Calculated properties

| crystal | system | theory | remark | result |
|---|---|---|---|---|
| clean C54-TiSi₂(001) | surface Ti atom (bonded to 8 Si, and to C of the adsorbate; level with the adsorbate-free surface's top heavy atom) beside intact adsorbed W(CO)6, coverage 0.64 × 10¹⁴ cm⁻² | r2SCAN on r2SCAN+rVV10 geometries | the thin slab distorts; the surface is metastable, as it has a lower form; at best metastable, as a reacted form is lower | ground-state Bader charge of Ti 1.27 e; final-state partial charge on Ti from Bader analysis, including the charge of the core hole 0.86 e |
| clean (100)-oriented TiN surface | surface Ti atom (bonded to 5 N, and to O of the adsorbate; 0.1 Å below the adsorbate-free surface's top heavy atom) beside intact adsorbed HCOOH, coverage 0.86 × 10¹⁴ cm⁻² | r2SCAN on r2SCAN+rVV10 geometries | at best metastable, as a reacted form is lower | ground-state Bader charge of Ti 1.89 e; final-state partial charge on Ti from Bader analysis, including the charge of the core hole 1.51 e |
| rutile (TiO₂) | F_O defect, charge +1, atom: Ti with 5 O at 1.84 to 1.94 Å and 1 F at 2.11 Å, 2.1 Å from the defect | r2SCAN meta-GGA | - | ground-state Bader charge of Ti 2.33 e; change in Ti Bader charge relative to the perfect crystal -0.01 e |